r2SCAN predicts that Zn4HgS4Te [No. 8] has a ΔE_f of -0.72 eV/atom.